DFT results

Formula, System, Method, Remark, Result
amorphous In-Zn mixed oxide with a molar In-to-Zn ratio of 1:2, "Zn atom (bonded to 4 O at 1.97 to 2.04 Å), defect-free, quenched sample 5", r²SCAN, such values missed their lab check; a learned potential made the glass, quadrupole coupling C_Q of ⁶⁷Zn 21.1 MHz; field-gradient asymmetry η 0.79
amorphous oxide with a metal composition of In:Ga:Zn = 2:1:3, "Zn atom (bonded to 3 O at 1.88 to 1.99 Å), defect-free, quenched sample 3", r²SCAN, such values missed their lab check; a learned potential made the glass, quadrupole coupling C_Q of ⁶⁷Zn 49.2 MHz; field-gradient asymmetry η 0.47
amorphous Ga-Zn oxide (Ga:Zn = 1:2), "Zn atom (bonded to 4 O; 1.92 Å from the defect) at an O vacancy (charge +2; the missing O was bonded to 4 Zn; nearest metals Zn at 1.9 Å, Zn at 2.1 Å, Zn at 2.4 Å, Zn at 3.0 Å and Zn at 3.3 Å)", LAK on r2SCAN geometries, such values missed their lab check; a learned potential made the glass, quadrupole coupling C_Q of ⁶⁷Zn 30.2 MHz
amorphous In-Zn oxide (In:Zn = 1:5), "Zn atom (bonded to 4 O; 3.43 Å from the defect) at an O vacancy holding one H (charge -1; as H on metal; the missing O was bonded to 2 In and 2 Zn; nearest metals Zn at 1.8 Å, In at 2.3 Å, In at 2.4 Å, Zn at 2.7 Å and Zn at 3.6 Å)", LAK on r2SCAN geometries, "such values missed their lab check; a learned potential made the glass; it may ionize in a larger cell; metals trap two of the electrons, and in HSE06 such forms are almost never as stable as charge +1", quadrupole coupling C_Q of ⁶⁷Zn 14.4 MHz
amorphous Ga-Zn mixed oxide with a molar Ga-to-Zn ratio of 1:5, "Zn atom (bonded to 4 O at 1.94 to 2.06 Å) (the lower in coupling of 2 such), defect-free, quenched sample 4", HSE06 on r2SCAN geometries, "such values missed their lab check; a learned potential made the glass; the sign means little, as η is near 1", quadrupole coupling C_Q of ⁶⁷Zn -17.8 MHz
amorphous Ga-Zn mixed oxide with a molar Ga-to-Zn ratio of 1:1, "Zn atom (bonded to 4 O; 3.61 Å from the defect) at interstitial H (charge +1; as a hydroxyl; nearest metals Zn at 2.4 Å, Zn at 2.5 Å, Zn at 2.5 Å, Ga at 3.0 Å and Zn at 3.0 Å)", HSE06 on r2SCAN geometries, such values missed their lab check; a learned potential made the glass, quadrupole coupling C_Q of ⁶⁷Zn 23.4 MHz